Simulation summary

| compound | system | functional | result |
|---|---|---|---|
| precursor complex for gas-phase conversion of HfI4 and SiCl(OSiH3)3 into HfClI3 and SiI(OSiH3)3 | singlet; second reactant: a molecular model of a chloride; surface modeled: silica | ωB97X-D3(BJ) | Hf-I internuclear distance for the bond broken in going from reactants to products 2.74 Å; Hf-I Mayer bond order (bond broken by the reaction) 1.09; Si-Cl internuclear distance for the bond broken in going from reactants to products 2.06 Å; Si-Cl Mayer bond order (bond broken by the reaction) 1.04; d(Hf–Cl) for the bond formed by the reaction 2.83 Å; Mayer bond order (MBO) of the Hf–Cl bond created during the reaction 0.30 |
| the gas-phase protolysis HfI4 + HCl → HfClI3 + HI | - | ωB97X-D3(BJ) | first reactant's reacting Hf–I bond length 2.64 Å; Mayer bond order (MBO) of the reactive Hf–I bond in the first reactant 1.26; Hirshfeld atomic charge on hafnium in reactant 1 0.39 e; length of the reacting H–Cl bond in the second reactant 1.28 Å; MBO(H–Cl) for the reacting bond in the second reactant 0.99 |
| HfI4 + SiH4 → Hf(SiH3)I3 + HI (silylation, gas phase) | - | ωB97X-D3(BJ) | first reactant's reacting Hf–I bond length 2.64 Å; Mayer bond order (MBO) of the reactive Hf–I bond in the first reactant 1.26; Hirshfeld atomic charge on hafnium in reactant 1 0.39 e; length of the reacting H–Si bond in the second reactant 1.48 Å; MBO(H–Si) for the reacting bond in the second reactant 0.96 |